First-principles data

Within r2SCAN, the (100) facet of BaIn2SiGe (space group I4mm) (6.9 Å film) (remark: doubtful: it includes the strain energy of another functional's geometry) is found to have a surface energy of 0.43 J/m2.

The (100) facet of TiSiO4 (space group Cmmm) (12.6 Å film) was studied in PBE, where its mean distance to the nearest neighbour equals 1.794 Å, its distance between the film's outermost nuclei equals 12.20 Å and its shortest distance between two atoms equals 1.692 Å.

Within PET-OMat-S (machine-learned potential), the neutral point defect V_Ge in rhombohedral GeTe (32-atom cell, Ge-rich) is found to have a defect formation energy of 0.44 eV.

The (0001) facet of α-Co (18.1 Å film) was studied in PW91, where its work function equals 5.00 eV. Measurements on it find a work function of 5.2 eV (single crystal, (0001) face, angle-resolved photoemission).

Within r²SCAN+rVV10, the neutral point defect S_Se (next to 3 W) in W3MoS6Se2 (space group Cm) (36-atom cell, from the pure elements) (remark: doubtful: it includes the strain energy of another functional's geometry) is found to have a defect formation energy of -0.62 eV.

The point defect P_C (5-fold site) in rhombohedral Al4C3 (space group R-3m) (1 in 12) was studied in PBE, where its lattice constant a equals 3.409 Å, its lattice constant c equals 25.52 Å, its mean distance from the doped site to its 5 nearest neighbours equals 2.286 Å and its change in volume per atom equals 4.979 %.

A sheet of TiSnTeSSe2 was studied in PBEsol (remark: doubtful: it includes the strain energy of another functional's geometry), where its energy of mixing from TiSnS2Se2 and TiSnTe2Se2 as such sheets equals 4.854 meV/atom.

Within r2SCAN, MgGe2O5 (space group Cmcm) is found to have a bulk modulus of 188 GPa.

A sheet of α-ZrNBr (3 layers) was studied in PBE+D3(BJ), where its ionization energy equals 6.39 eV.

InTaS2Se2 (space group P21/c) was studied in r2SCAN, where its density of states within about 0.4 eV of the Fermi level equals 0.256 states/eV per atom.

Within PBEsol, a (111) film of Ni (about 14 Å thick, with Pd for the outermost Ni) is found to have a density of states within about 0.2 eV of the Fermi level of 1.405 states/eV per atom, a spin polarisation near the Fermi level of -72.65 % and a largest spin moment on one atom of 0.732 μB.

Within rVV10, a sheet of CdCl2-type CoCl2 (2 layers) is found to have an ionization energy of 6.59 eV.